First-principles data

Cu in Fm-3m, cleavage through a sheet of interstitial B in the (111) plane, 4.52 B per nm² or 1 per 4 primitive cells of the plane, neutral cell, cut between atomic planes 2.06 Å apart | PBEsol on rescaled r2SCAN geometries (remark: not checked against measurements) | change in the relaxed work of separation per B atom (its segregation energy from the crystal to the new surface, negative if it embrittles): -0.24 eV | relative change in the relaxed work of separation (from the pure crystal's): -5.4 % | relaxed work of separation (both faces together): 3.11 J/m²
free-standing θ-Al₂O₃(100) slab (C2/m) with 6 cation layers, 2×1 slab supercell, top and bottom each binding 3 H₂O per 33 Å² cell, (hkl) in the 11.8 × 2.9 × 5.6 Å setting | one-shot HSE06 on r2SCAN+rVV10 orbitals and geometries (remark: not checked against measurements; some molecules are loosely bound and turn easily; sensitive to the arrangement of H; the k-mesh can miss a band edge) | ionisation energy (mean of both faces): 6.38 eV | electron affinity (mean of both faces): 1.02 eV | theoretical band gap (counting any surface states): 5.36 eV
monoclinic zirconium(IV) oxide, Fe on the Zr site (Fe_{Zr}), charge state +1, total spin 5/2, approximate point group C1 | DD-PBE0 on HSE06 geometries | net spin on all the Fe atoms: 3.59 electrons | net spin on all the O atoms: 1.41 electrons | net spin on all the Zr atoms: 0.00 electrons
m-HfO₂(-111) surface with mixed hydroxylation, 2.3 bridging and 2.3 terminal OH per nm², reaction O-MoCl4* + H2O → O-MoCl3(OH)* + HCl (co-reactant's ligand exchange; following O-H* + MoCl5 → O-MoCl4* + HCl; the grafted Mo is bonded to two O of the surface), periodic surface cell, 1.31 nm² | r2SCAN+rVV10 (remark: this method missed its lab check on barriers; a higher saddle may lie on the way; the barrier may be largely the molecule's release from another site) | activation barrier (from the adsorbed state): 2.02 eV | transition-state energy (relative to the separated reactants): 0.58 eV | reverse barrier (from the adsorbed products): 0.48 eV
an N dangling bond (backed by two Si) near the interface of Si3N4 on Si(111), 0.8 Å into the amorphous Si3N4 from interface 1 | r2SCAN (remark: one site in one model; one charge is only metastable; a nearby site is lower; a lower state of another sort isn't counted; the same calculation in HSE06 missed its lab check) | transition level above valence band of Si (+1/0): -1.44 eV
the reaction RuCp(CO)* → Ru(CO)* + (Cp)* on Ru(10-11) | r2SCAN+rVV10//rev-vdW-DF2 (remark: the same calculation in rev-vdW-DF2 missed its lab check; DFT didn't follow the whole path) | activation barrier from the adsorbed reactant: 1.20 eV
a-Si₃N₄ with 4.3 NH₂/nm² and 4.3 NH/nm², reaction NH2* + BuCCH → C6H9* + NH3 (BuCCH = 1-hexyne), simulation cell cross-section 1.16 nm² | r2SCAN+rVV10 (remark: one patch of a glass that a learned potential made; the slab has a lower form) | Bader charge of the reacting Si atom at the transition state: 3.13 e | Bader charge of the reacting N atom at the transition state: -1.41 e | Bader charge of the reacting C atom at the transition state: -0.09 e | Bader charge of the reacting H atom at the transition state: 0.49 e
freestanding ZrO₂ membrane with (100) faces and 6 cation layers, derived from the polar oIII polymorph (Pca2_1), polar axis c, 1×2 cell, bare, doped with 2 Al for Zr and 1 O vacancy per 51 Å² cell, dopants in the middle layers | r2SCAN on r2SCAN+rVV10 geometries (remark: not checked against measurements; includes the doped film's leaving its phase) | solution energy (taking up corundum and giving off monoclinic ZrO2): 0.639 eV per Al | magnitude of the change on doping in the vacuum-level step: 0.24 eV
formation of P(O)(OH)₂(OSiH(SiH₃)₂) and SiH₄ from H₃PO₄ and SiH(SiH₃)₃ in water, un-ionized molecules at 1 M in pure water, without explicit solvation | ωB97M-V/SMD//B3LYP-D4 (remark: checked against only a few measurements) | Gibbs energy of reaction at 25 °C: -58.4 kJ/mol | electronic energy of reaction: -62.7 kJ/mol
gas-phase dissociative electron attachment e⁻ + SbPhCl2 → SbCl2 + Ph⁻ | PBE0-D3(BJ)//ωB97X-D3(BJ) (remark: not checked against measurements) | thermochemical threshold energy at 0 K: 1.93 eV
loss of one H atom from adsorbed CCCHCHCC to the Mo(321) surface, leaving CCCHCCC* and H* | r2SCAN+rVV10//rev-vdW-DF2 (remark: not checked against measurements) | reaction energy (each species adsorbed separately): 0.00 eV
H + S system (two neutral atoms in free space), lowest potential curve found, separated-atom asymptote set to zero | scalar-relativistic r2SCAN (remark: not checked against measurements) | interaction energy (0.05 Å apart): 3331.3 eV | interaction energy (0.07 Å apart): 2141.0 eV | interaction energy (0.1 Å apart): 1286.5 eV | interaction energy (0.125 Å apart): 908.8 eV | interaction energy (0.15 Å apart): 671.8 eV | interaction energy (0.2 Å apart): 405.3 eV